First-principles data

| Formula | Symmetry | Method | Remark | Result |
|---|---|---|---|---|
| NaCuF$_4$ (sodium copper fluoride) | Cmc2$_1$, orthorhombic | DFT (r2SCAN) | - | formation energy -2.15 eV per atom |
| Ba2HfMoO6 | P4/mmm | r2SCAN+U | - | bulk modulus 173 GPa |
| URuB (uranium ruthenium boride) | Pnma, orthorhombic | DFT (r2SCAN) | - | volume 14.0 Å³ per atom |
| NaNbOBr$_4$ | P1, triclinic | rev-vdW-DF2 | - | calculated least direct gap 1.74 eV |
| SmMgCu intermetallic | P-62m, hexagonal | DFT (r2SCAN) | 4f moments left out | net magnetic moment 0.00 μB per atom |
| Na$_2$PdP (sodium palladium phosphide) | R3m, rhombohedral | DFT (r2SCAN) | - | calculated band gap 0.00 eV |
| Lu$_2$BiGaO$_6$ (lutetium bismuth gallium oxide) | Cmc2$_1$, orthorhombic | DFT (r2SCAN) | - | formation energy -2.74 eV per atom |
| NaNiPd$_2$O$_4$ (sodium nickel palladium oxide) | P4$_2$/mmc, tetragonal | DFT (r2SCAN) | - | net magnetic moment 0.06 μB per atom |
| CaMgO$_2$ (calcium magnesium oxide) | R-3m, rhombohedral | DFT (r2SCAN) | - | density 3.48 g/cm³; energy above competing phases 93 meV/atom; cohesive energy 5.37 eV/atom |
| LiNb3O6 | Immm | r2SCAN+D4 | - | net magnetic moment 0.00 μB per atom |
| Rb3LaBr6 | R-3c | DFT (PBE) | - | formation energy -1.90 eV per atom |
| Na3Li3Al2F12 | Ia-3d | PBE0 | - | calculated band gap 10.35 eV |